Simulation summary

formula	space group	theory	mass per unit volume [g/cm³]	⟨d_NN⟩ [Å]	cell length a [Å]	cell length c [Å]	mean interatomic distance between platinum and its 6 nearest neighbouring atoms [Å]
YFePt4	P-6m2	PBEsol	14.90	2.682	5.280	4.271	2.621